r²SCAN gives Al3Ga3N2P3As (space group Cm) a density of 3.948 g/cm³, a mean distance to the nearest neighbour of 2.125 Å, a lattice constant a of 6.247 Å, a lattice constant b of 10.95 Å, a lattice constant c of 6.313 Å and a β of the conventional cell of 108.8 °.